Simulation summary

At the harmonic transition-state theory on rev-vdW-DF2 level, dissociation of adsorbed SiF3 into SiF2* and F* on Si-terminated C54 TiSi2(111) (remark: this method missed its lab check on barriers) shows a log10 of the rate constant of the forward reaction in s⁻¹ at 200 °C of 8.0, a log10 of the rate constant of the forward reaction in s⁻¹ at 300 °C of 8.8, a log10 of the rate constant of the forward reaction in s⁻¹ at 400 °C of 9.3 and a 300 °C reverse rate constant per site at unit coverages, log10(k/s⁻¹) of 12.5.
At the harmonic transition-state theory on RPBE//rev-vdW-DF2 level, the reaction Al(acac)Cl* → AlCl* + acac* on Al/Sc-terminated Al3Sc(111) (acac: acetylacetonate) (remark: DFT didn't follow the whole path) shows a log10 of the rate constant of the forward reaction in s⁻¹ at 200 °C of -0.1, a log10 of the rate constant of the forward reaction in s⁻¹ at 300 °C of 2.1, a log10 of the rate constant of the forward reaction in s⁻¹ at 400 °C of 3.6 and a 300 °C reverse rate constant per site at unit coverages, log10(k/s⁻¹) of 1.8.
At the harmonic transition-state theory on optB88-vdW//rev-vdW-DF2 level, the reaction BCl3* → BCl2* + Cl* on Mo(110) (remark: the same calculation in rev-vdW-DF2 missed its lab check on barriers) shows a log10 of the rate constant of the forward reaction in s⁻¹ at 200 °C of 12.4, a log10 of the rate constant of the forward reaction in s⁻¹ at 300 °C of 12.5, a log10 of the rate constant of the forward reaction in s⁻¹ at 400 °C of 12.6, a 300 °C reverse rate constant per site at unit coverages, log10(k/s⁻¹) of 3.9 and a log10 of the reactive uptake coefficient per gas-surface collision at T = 300 °C of 0.0.
According to harmonic transition-state theory on r2SCAN+rVV10//rev-vdW-DF2, SiHN(C(CH3)(NCH(CH3)2))(CH(CH3)2)* → SiN(C(CH3)(NCH(CH3)2))(CH(CH3)2)* + H* on Si-terminated CoSi2(111) (remark: the same calculation in rev-vdW-DF2 missed its lab check on barriers) has a log10 of the rate constant of the forward reaction in s⁻¹ at 200 °C of 4.2, a log10 of the rate constant of the forward reaction in s⁻¹ at 300 °C of 5.7, a log10 of the rate constant of the forward reaction in s⁻¹ at 400 °C of 6.8 and a 300 °C reverse rate constant per site at unit coverages, log10(k/s⁻¹) of -1.6.
According to harmonic transition-state theory on r2SCAN+rVV10//rev-vdW-DF2, the bond scission of adsorbed Al(C2H5)F2 that gives AlF2* and C2H5* on the Al-terminated (110) surface of Al3Ti (remark: the same calculation in rev-vdW-DF2 missed its lab check on barriers) has a log10 of the rate constant of the forward reaction in s⁻¹ at 200 °C of 7.0, a log10 of the rate constant of the forward reaction in s⁻¹ at 300 °C of 8.0, a log10 of the rate constant of the forward reaction in s⁻¹ at 400 °C of 8.7, a 300 °C reverse rate constant per site at unit coverages, log10(k/s⁻¹) of 12.6 and a log10 of the reactive uptake coefficient per gas-surface collision at T = 300 °C of 0.0.
According to harmonic transition-state theory on rev-vdW-DF2, the reaction Rh(cod)(Cp)* + O* → Rh(cod)* + cyclo[CH(O)CHCHCHCH]* on Rh(111) precovered with 7.6 O per nm² (1.57 nm² cell, cod: 1,5-cyclooctadiene) (remark: this method missed its lab check on clean surfaces' barriers; the layer rearranges into a higher form than its reference, and a lower one may exist; the barrier may be too high, as the path starts above the reactants' lowest state; the search may have missed a lower arrangement of the layer; the barrier may be too low, as DFT didn't follow the whole path; the path may rise further; only an estimate, as no saddle converged; may be too fast, as any rise to the separated fragments isn't counted) has a log10 k_fwd (s⁻¹ per site, unit coverages) at 200 °C of -6.5, a log10 k_fwd (s⁻¹ per site, unit coverages) at 300 °C of -3.3 and a log10 k_fwd (s⁻¹ per site, unit coverages) at 400 °C of -1.1.
According to harmonic transition-state theory on optB88-vdW//rev-vdW-DF2, the surface reaction SiBrI2(a) → SiI2(a) + Br(a) on the Si termination of TiSi(210) (unit cell axes b < c < a) (remark: the same calculation in rev-vdW-DF2 missed its lab check on barriers; no saddle was found on the path) has a log10 of the rate constant of the forward reaction in s⁻¹ at 200 °C of 12.6, a log10 of the rate constant of the forward reaction in s⁻¹ at 300 °C of 12.7 and a log10 of the rate constant of the forward reaction in s⁻¹ at 400 °C of 12.8.
According to harmonic transition-state theory on optB88-vdW//rev-vdW-DF2, c-[C(C(C)(CH3))CHCHC(CH)CHCH]* + O* → c-[C(C(C)(CH3))CHCHC(C)CHCH]* + OH* on Ru(10-11) (remark: the same calculation in rev-vdW-DF2 missed its lab check on barriers) has a log10 k_fwd (s⁻¹ per site, unit coverages) at 200 °C of 0.6, a log10 k_fwd (s⁻¹ per site, unit coverages) at 300 °C of 2.8, a log10 k_fwd (s⁻¹ per site, unit coverages) at 400 °C of 4.3 and a 300 °C reverse rate constant per site at unit coverages, log10(k/s⁻¹) of 5.8.
According to harmonic transition-state theory on r2SCAN+rVV10//rev-vdW-DF2, the dissociation of adsorbed CH3NC(CH3)(O)NCH3 into adsorbed CH3NC(CH3)(O)NCH2 and H on Co(0001) (remark: the same calculation in rev-vdW-DF2 missed its lab check on barriers) has a log10 of the rate constant of the forward reaction in s⁻¹ at 200 °C of 13.0, a log10 of the rate constant of the forward reaction in s⁻¹ at 300 °C of 13.1, a log10 of the rate constant of the forward reaction in s⁻¹ at 400 °C of 13.1 and a 300 °C reverse rate constant per site at unit coverages, log10(k/s⁻¹) of 9.3.
According to harmonic transition-state theory on optB88-vdW//rev-vdW-DF2, CH3C(CH)CH2(ads) → CH3C(C)CH2(ads) + H(ads) on Al-terminated RuAl(100) (remark: the same calculation in rev-vdW-DF2 missed its lab check on barriers) has a log10 of the rate constant of the forward reaction in s⁻¹ at 200 °C of 2.3, a log10 of the rate constant of the forward reaction in s⁻¹ at 300 °C of 4.2, a log10 of the rate constant of the forward reaction in s⁻¹ at 400 °C of 5.4 and a 300 °C reverse rate constant per site at unit coverages, log10(k/s⁻¹) of 6.8.
According to harmonic transition-state theory on rev-vdW-DF2, the dissociation of adsorbed CH3CH2CH3 into adsorbed CH3CH2CH2 and H on Ir(211) (remark: this method missed its lab check on barriers) has a log10 of the rate constant of the forward reaction in s⁻¹ at 200 °C of 10.1, a log10 of the rate constant of the forward reaction in s⁻¹ at 300 °C of 10.5, a log10 of the rate constant of the forward reaction in s⁻¹ at 400 °C of 10.7, a 300 °C reverse rate constant per site at unit coverages, log10(k/s⁻¹) of 3.8 and a log10 of the reactive uptake coefficient per gas-surface collision at T = 300 °C of -0.5.
At the harmonic transition-state theory on rev-vdW-DF2 level, the bond scission of adsorbed Al(C2H5)(CH3O) that gives Al(C2H5)* and CH3O* on the Al-terminated (110) surface of Al3Ta (remark: this method missed its lab check on barriers; the saddle has no imaginary mode on a rigid slab) shows a log10 of the rate constant of the forward reaction in s⁻¹ at 200 °C of 6.2, a log10 of the rate constant of the forward reaction in s⁻¹ at 300 °C of 7.3, a log10 of the rate constant of the forward reaction in s⁻¹ at 400 °C of 8.0 and a 300 °C reverse rate constant per site at unit coverages, log10(k/s⁻¹) of 12.5.
According to harmonic transition-state theory on RPBE//rev-vdW-DF2, H2O* + Cl* → HCl* + OH* on Si-terminated Mo3Si(110) has a log10 k_fwd (s⁻¹ per site, unit coverages) at 200 °C of 8.3, a log10 k_fwd (s⁻¹ per site, unit coverages) at 300 °C of 9.2, a log10 k_fwd (s⁻¹ per site, unit coverages) at 400 °C of 9.9 and a 300 °C reverse rate constant per site at unit coverages, log10(k/s⁻¹) of 11.2.
At the harmonic transition-state theory on optB88-vdW//rev-vdW-DF2 level, the reaction Ni(tmeda)Cl2* → NiCl2* + tmeda* on Si-terminated NiSi2(111) (tmeda: tetramethylethylenediamine) (remark: the same calculation in rev-vdW-DF2 missed its lab check on barriers; the path may rise further; a lower path, on which other bonds change too, may exist; it probably has a faster way to split; only an estimate, as no saddle converged) shows a log10 of the rate constant of the forward reaction in s⁻¹ at 200 °C of 3.9, a log10 of the rate constant of the forward reaction in s⁻¹ at 300 °C of 5.3, a log10 of the rate constant of the forward reaction in s⁻¹ at 400 °C of 6.3, a 300 °C reverse rate constant per site at unit coverages, log10(k/s⁻¹) of -2.7 and a log10 of the reactive uptake coefficient per gas-surface collision at T = 300 °C of 0.0.
At the harmonic transition-state theory on RPBE//rev-vdW-DF2 level, the reaction Al(CH3)Cl* → Al(CH3)* + Cl* on Al-terminated θ-CuAl2(001) shows a log10 of the rate constant of the forward reaction in s⁻¹ at 200 °C of 9.3, a log10 of the rate constant of the forward reaction in s⁻¹ at 300 °C of 9.9, a log10 of the rate constant of the forward reaction in s⁻¹ at 400 °C of 10.4 and a 300 °C reverse rate constant per site at unit coverages, log10(k/s⁻¹) of 10.6.
At the harmonic transition-state theory on RPBE//rev-vdW-DF2 level, the dissociation of adsorbed SiHCl3 into adsorbed SiCl3 and H on the Ni/Si-terminated NiSi(111) surface (remark: the reactant is unbound in this method, so this means little) shows a log10 of the rate constant of the forward reaction in s⁻¹ at 200 °C of 6.6, a log10 of the rate constant of the forward reaction in s⁻¹ at 300 °C of 7.5 and a log10 of the rate constant of the forward reaction in s⁻¹ at 400 °C of 8.1.
According to harmonic transition-state theory on r2SCAN+rVV10//rev-vdW-DF2, the bond scission of adsorbed SiCl2OCH3 that gives CH3O* and SiCl2* on the Si-terminated (10-12) surface of NbSi2 (remark: the same calculation in rev-vdW-DF2 missed its lab check on barriers) has a log10 of the rate constant of the forward reaction in s⁻¹ at 200 °C of 6.8, a log10 of the rate constant of the forward reaction in s⁻¹ at 300 °C of 7.9, a log10 of the rate constant of the forward reaction in s⁻¹ at 400 °C of 8.7 and a 300 °C reverse rate constant per site at unit coverages, log10(k/s⁻¹) of 8.9.
According to harmonic transition-state theory on rev-vdW-DF2, the reaction Mo(NH)I2* → Mo(NH)I* + I* on Mo/N-terminated β-Mo2N(001) (remark: this method missed its lab check on barriers; the program warned about an electronic state) has a log10 of the rate constant of the forward reaction in s⁻¹ at 200 °C of 12.0, a log10 of the rate constant of the forward reaction in s⁻¹ at 300 °C of 12.1, a log10 of the rate constant of the forward reaction in s⁻¹ at 400 °C of 12.1 and a 300 °C reverse rate constant per site at unit coverages, log10(k/s⁻¹) of 6.8.
At the harmonic transition-state theory on rev-vdW-DF2 level, the reaction HCl* → Cl* + H* on Co/Si-terminated CoSi(100) precovered with 8.5 Cl per nm² (surface cell area 1.17 nm²) (remark: this method missed its lab check on clean surfaces' barriers; the surface itself rearranges) shows a log10 of the rate constant of the forward reaction in s⁻¹ at 200 °C of 3.4, a log10 of the rate constant of the forward reaction in s⁻¹ at 300 °C of 4.8, a log10 of the rate constant of the forward reaction in s⁻¹ at 400 °C of 5.7 and a decadic logarithm of the reactive sticking coefficient at 300 °C in the absence of blocking by the layer of -7.6.
According to harmonic transition-state theory on optB88-vdW//rev-vdW-DF2, the reaction Ti(N(CH3)2)2Cp(NH)* → Ti(HN(CH3)2)(N(CH3)2)CpN* on N/Ti-terminated TiN(100) (remark: the same calculation in rev-vdW-DF2 missed its lab check on barriers; a much lower path may exist) has a log10 of the rate constant of the forward reaction in s⁻¹ at 200 °C of -6.1, a log10 of the rate constant of the forward reaction in s⁻¹ at 300 °C of -2.3, a log10 of the rate constant of the forward reaction in s⁻¹ at 400 °C of 0.4 and a common logarithm of the rate constant of the back reaction in s⁻¹ at 300 °C of 6.6.
According to harmonic transition-state theory on r2SCAN+rVV10//rev-vdW-DF2, CH3NC(a) → CH3N(a) + C(a) on TiAl(110) (γ phase, Al-terminated) (remark: the same calculation in rev-vdW-DF2 missed its lab check on barriers; the slab's lower magnetic state isn't used) has a log10 of the rate constant of the forward reaction in s⁻¹ at 200 °C of 4.6, a log10 of the rate constant of the forward reaction in s⁻¹ at 300 °C of 6.1, a log10 of the rate constant of the forward reaction in s⁻¹ at 400 °C of 7.1 and a 300 °C reverse rate constant per site at unit coverages, log10(k/s⁻¹) of -2.2.
According to harmonic transition-state theory on RPBE//rev-vdW-DF2, SiF3I* → SiF3* + I* on the Si-terminated tetragonal WSi2(112) surface (remark: the reactant is unbound in this method, so this means little) has a log10 of the rate constant of the forward reaction in s⁻¹ at 200 °C of 8.0, a log10 of the rate constant of the forward reaction in s⁻¹ at 300 °C of 8.7 and a log10 of the rate constant of the forward reaction in s⁻¹ at 400 °C of 9.3.
According to harmonic transition-state theory on optB88-vdW//rev-vdW-DF2, the reaction cyclo[CH(Si)CHCHCHCH]* → (Cp)* + Si* on Si-terminated MnP-type RhSi(011) (axes b < a < c) (remark: the same calculation in rev-vdW-DF2 missed its lab check on barriers) has a log10 of the rate constant of the forward reaction in s⁻¹ at 200 °C of 9.3, a log10 of the rate constant of the forward reaction in s⁻¹ at 300 °C of 10.1, a log10 of the rate constant of the forward reaction in s⁻¹ at 400 °C of 10.6 and a 300 °C reverse rate constant per site at unit coverages, log10(k/s⁻¹) of 8.0.
At the harmonic transition-state theory on optB88-vdW//rev-vdW-DF2 level, scission of surface-bound CHCC into surface-bound CH and C2 on the Al/Rh termination of RhAl(110) (remark: the same calculation in rev-vdW-DF2 missed its lab check on barriers) shows a log10 of the rate constant of the forward reaction in s⁻¹ at 200 °C of -1.8, a log10 of the rate constant of the forward reaction in s⁻¹ at 300 °C of 0.8, a log10 of the rate constant of the forward reaction in s⁻¹ at 400 °C of 2.6 and a 300 °C reverse rate constant per site at unit coverages, log10(k/s⁻¹) of 2.3.